{"formula": "Ta5VPdAu", "sg": "Pmm2", "case": "1 + 1 superlattice", "xc": "PET-OMat-S (machine-learned potential)", "formation energy [eV/atom]": -0.1}